{"formula": "ZnGa12As2Se13", "sg": "Cm", "xc": "r²SCAN", "total magnetic moment per atom [μB per atom]": 0.00}
{"formula": "TiNb2Cu intermetallic", "sg": "P4/nmm", "xc": "r²SCAN", "total magnetic moment per atom [μB per atom]": 0.00}
{"formula": "BiTeF", "sg": "P4/nmm", "xc": "r²SCAN", "total magnetic moment per atom [μB per atom]": 0.00}
{"formula": "Te3Se", "sg": "P3m1", "xc": "r²SCAN+rVV10", "total magnetic moment per atom [μB per atom]": 0.00}
{"formula": "LuHfIr6Te4", "sg": "P-3m1", "xc": "r²SCAN+D4", "total magnetic moment per atom [μB per atom]": 0.00}
{"formula": "half-Heusler TaFeSb", "sg": "F-43m", "xc": "r²SCAN", "total magnetic moment per atom [μB per atom]": 0.00}
{"formula": "VNbCu2Li4S8", "sg": "P-4m2", "xc": "HSE", "total magnetic moment per atom [μB per atom]": 0.00}
{"formula": "scandium platinum silicide Sc2Pt3Si2", "sg": "Pbam", "xc": "r²SCAN", "total magnetic moment per atom [μB per atom]": 0.00}
{"formula": "SiSeS", "sg": "I2_12_12_1", "xc": "r²SCAN", "total magnetic moment per atom [μB per atom]": 0.00}
{"formula": "manganese iron oxide MnFe2O5", "sg": "C2/c", "xc": "r²SCAN+U", "total magnetic moment per atom [μB per atom]": 0.00}
{"formula": "LiInS2", "sg": "P3m1", "xc": "r²SCAN", "total magnetic moment per atom [μB per atom]": 0.00}
{"formula": "magnesium silver gold antimonide Mg4Ag3AuSb4", "sg": "I-4c2", "xc": "r²SCAN", "total magnetic moment per atom [μB per atom]": 0.00}